Calculated properties

Crystal & Case & Theory & Remark & Result \\
\hline
dissociation of adsorbed Mo(CO)3 into adsorbed Mo(CO)2 and CO on the Si-terminated Mo5Si3(110) surface & - & RPBE//rev-vdW-DF2 & this method puts whole depositions too far uphill & reaction energy with each species adsorbed separately -0.07 eV \\
amorphous Nb2O5 & reaction Nb-O + HBr → Nb-Br + H-O of one molecule with one Nb-O bond, at one 2.01 Å bond picked as typical, with the attacked Nb bonded to 5 O, and the leaving O to 2 Nb at an angle of 141° to the bond & r²SCAN+rVV10 & this method missed its lab check on reaction energies; a learned potential made the glass; other bonds change too; the search is unsure in glasses with a metal; the molecule splits at another bond first; the attacked bond doesn't fully break & ΔEr with respect to the isolated gas molecule and the empty glass host (exothermic if < 0) -0.17 eV \\
reaction Al(Me-amd)I* → Al(Me-amd)* + I* on Al-terminated NiAl(100) & Me-amd: N,N'-dimethylacetamidinate & rev-vdW-DF2 & this method puts whole depositions too far uphill & reaction energy with each species adsorbed separately -0.20 eV \\
CH3NH* → CH3N* + H* on the Al-terminated Ni2Al3(10-11) surface & - & RPBE//rev-vdW-DF2 & not checked against measurements & reaction energy with each species adsorbed separately 0.14 eV \\